Computed values

formula & space group & case & method & result \\
\hline
FeBa$_3$SbO$_7$ & No. 107 & at 300 K & r2SCAN+U & median heat-carrier speed in the most thermally conductive direction 2.2 km/s; median lifetime of heat-carrying phonons along the direction of highest thermal conductivity 11 ps \\
Zn$_4$B$_6$O$_{12}$Te & No. 217 & - & r²SCAN & one-dimensional rms displacement of Zn atoms at 298 K 0.076 Å; one-dimensional rms displacement of B atoms at 298 K 0.062 Å; one-dimensional rms displacement of O atoms at 298 K 0.068 Å; one-dimensional rms displacement of Te atoms at 298 K 0.079 Å \\
zirconium titanium oxide (Zr$_2$TiO$_6$) & No. 136 & conduction electrons & HSE06 + SOC & Seebeck coefficient S at room temperature and doping concentration 1e+18 cm⁻³ -753 uV/K; Seebeck coefficient S at room temperature and doping concentration 1e+19 cm⁻³ -555 uV/K; Seebeck coefficient S at room temperature and doping concentration 1e+20 cm⁻³ -357 uV/K; Seebeck coefficient S at room temperature and doping concentration 1e+21 cm⁻³ -169 uV/K \\
stannite-type SnCdCu$_2$Te$_4$ & - & Cd 3d5/2 XPS peak & HSE06 & binding energy with respect to the top of the valence band 402.62 eV \\
cesium terbium sulfide (CsTbS$_2$) & No. 166 & at 300 K & r2SCAN+rVV10 & upper cut-off frequency enclosing 50% of the integrated spectral thermal conductivity κ(ω) for 100 nm grains 59 cm⁻¹; upper cut-off frequency enclosing 90% of the integrated spectral thermal conductivity κ(ω) for 100 nm grains 116 cm⁻¹ \\
hafnium tantalum nitride (HfTaN) & No. 129 & - & r²SCAN & TCR at room temperature 0.39 % per K; specific electrical resistance at 77 K 3.9 uOhm cm; 8 nm wire resistivity at room temperature along the best of three axes 40 uOhm cm; current-weighted carrier mean free path ℓ (300 K) 5.1 nm; Drude scattering time τ at room temperature 7.0 fs; electronic contribution to the thermal conductivity at room temperature (Wiedemann–Franz law) 28 W m-1 K-1 \\
wolframite-type ScNbO4 & P2/c & electrons & HSE06 + SOC & Seebeck coefficient S at T = 600 K and doping concentration 1e+18 cm⁻³ -780 uV/K; Seebeck coefficient S at T = 600 K and doping concentration 1e+19 cm⁻³ -582 uV/K; Seebeck coefficient S at T = 600 K and doping concentration 1e+20 cm⁻³ -388 uV/K; Seebeck coefficient S at T = 600 K and doping concentration 1e+21 cm⁻³ -210 uV/K \\
strontium zinc manganese fluoride (SrZnMnF$_6$) & No. 149 & - & r2SCAN+U and HSE06 & largest ω$_{LO}$ among the polar modes 463 cm⁻¹ \\